Compound	Symmetry	Case	Method	Remark	Result
tetragonal Au2 Ba1 O4	I4₁/a	La_Ba, chemical potentials set by the host's decomposition products	r²SCAN with HSE06 band edges	further charges may be stable	defect formation energy at the valence band maximum (q = +1) -0.84 eV
2H-AgGaO2	P63/mmc	-	r²SCAN + spin-orbit coupling	The undoped crystal's own electrons and holes change the coefficient by 10 μV/K or more up to 10¹⁸ per cm³ at 900 K, and the second set's often at heavier doping and lower temperature too. Those values hang on the gap, and on giving electrons and holes the same relaxation time. r2SCAN usually makes a gap too narrow. HSE06 gives these bands a gap of 2.05 eV	Seebeck coefficient at zero doping and 600 K with 1/τ(E) ∝ DOS(E) -903 μV/K
pyrochlore Bi₂Ir₂O₇(110) covered by α-V₂C(110)	-	-	r²SCAN+rVV10	the work of separation and contact potential missed their lab checks	interfacial contact potential -0.60 eV
triclinic H1 O8 P2 Rb1 Zn2	P1̄	V_H, at the chemical potential limit most favorable to the defect	r²SCAN with HSE06 band edges	-	formation energy with the Fermi level at midgap 0.57 eV
rhombohedral O6 Rh1 Sr3 Yb1	R3̄c	-	r2SCAN	-	per-atom electron population of the occupied O(2p) states 5.1; O 2p-band center vs. VBM (occupied states) -2.92 eV
monoclinic La5 N1 O2 S4	C2/m	O_N	r²SCAN with HSE06 band edges	further charges may be stable	donor level (+/0) above Ev 2.23 eV
cubic Bi1 Cr4 Cu3 O12	Im3̄	-	r2SCAN	-	magnon stiffness 598 meV Å²; exchange stiffness 7.4 pJ/m
tetragonal perovskite BaTiO₃	-	Hf_Ba	r²SCAN with HSE06 band edges	further charges may be stable; By its imaginary polar vibration the perfect crystal would distort at 0 K, and these numbers are for the undistorted form	double donor level (2+/+) above Ev 3.31 eV; donor level (+/0) above Ev 3.31 eV
rhombohedral Cu3 S1 Te3 V1	R3m	-	HSE06 + spin-orbit coupling	-	intrinsic a-axis thermopower at 600 K 422 μV/K; intrinsic a-axis thermopower at 900 K 306 μV/K; intrinsic Seebeck coefficient along the c axis at 600 K 703 μV/K; intrinsic Seebeck coefficient along the c axis at 900 K 511 μV/K
monoclinic Li3 Mg2 O6 Re1	C2/m	-	r²SCAN shifted to the HSE06 gap	-	589 nm refractive index 1.22
tetragonal Ag2 Ca1 O4	I4₁/a	Cl_O, chemical potentials set by the host's decomposition products	r²SCAN with HSE06 band edges	further charges may be stable	defect formation energy at the valence band maximum (q = +1) 0.11 eV
rhombohedral Ir1 La6 Pt2 Rh1	R3	-	r2SCAN	-	zz component of the Ir electric-field-gradient tensor in its principal axis system -2.19 ×10²¹ V/m²; EFG asymmetry parameter η at the Ir site 0.00; abs(CQ) for Ir 43.3 MHz; highest-frequency Ir NQR line 21.6 MHz
tetragonal ordered CuIn₀.₅Ga₀.₅Se₂	I4̄	-	r2SCAN	-	hole effective mass including the polaron correction 0.78 m_0
rhombohedral Fe1 Ni1 Sb2 Ti2	R3m	mobile electrons	HSE06 + spin-orbit coupling	-	thermoelectric power at 600 K and a carrier density of 1e+18 cm⁻³ -816 μV/K; thermoelectric power at 600 K and a carrier density of 1e+19 cm⁻³ -618 μV/K; thermoelectric power at 600 K and a carrier density of 1e+20 cm⁻³ -420 μV/K; thermoelectric power at 600 K and a carrier density of 1e+21 cm⁻³ -225 μV/K
monoclinic HfO₂	-	Ba_Hf-C_O	r2SCAN	the host may rearrange around Ba_Hf–C_O(+6); Ba_Hf–C_O(+6) may not be converged; the host may rearrange around Ba_Hf–C_O(+4); Ba_Hf–C_O(+4) may not be converged	transition level (6+/4+) above Ev -0.39 eV
hexagonal Au2 La1 Pd3	P6/mmm	-	r2SCAN	-	zz component of the Au electric-field-gradient tensor in its principal axis system -30.3 ×10²¹ V/m²; EFG asymmetry parameter η at the Au site 0.00; abs(CQ) for Au 401 MHz; highest-frequency Au NQR line 201 MHz